Calculated properties

crystal, space group, theory, shear modulus [GPa], Young's modulus [GPa]
MgNiIr, Imma, DFT (PBEsol), 78, 204
orthorhombic LiMgOF, "Pnma, orthorhombic", DFT (r2SCAN), 61, 148
ternary skutterudite Rh2Ge3Se3, -, r²SCAN+rVV10, 69, 173
monoclinic RbSbO2, "C2/c, monoclinic", DFT (r2SCAN), 15, 39
rhombohedral Mg3Hf5O13, "R-3, rhombohedral", DFT (r2SCAN), 86, 225
orthorhombic Pt2AgAu3, "Amm2, orthorhombic", DFT (r2SCAN), 37, 103
orthorhombic SrTeSe3, "Pnma, orthorhombic", r²SCAN+rVV10, 26, 66
monoclinic Dy10TiSi9O34, "Cm, monoclinic", DFT (r2SCAN), 58, 153
hexagonal MnAs, "P6_3/mmc, hexagonal", DFT (r2SCAN), 42, 107
hexagonal ZnTa2O4, "P6_3/mmc, hexagonal", DFT (r2SCAN), 63, 169
rhombohedral In2Cr3O12, "R-3, rhombohedral", DFT (r2SCAN), 16, 38
hexagonal Ba3Ir2O9, "P6_3/mmc, hexagonal", DFT (r2SCAN), 31, 82
V8CoAl, P4/mmm, DFT (r2SCAN), 62, 162
orthorhombic Th3Os2Ir2Si4, "Immm, orthorhombic", DFT (r2SCAN), 63.1, 169
tetragonal GaSbO4, "I4_1md, tetragonal", r²SCAN+rVV10, 111, 285
Ag4TiSnS6, P3, r²SCAN+rVV10, 20, 55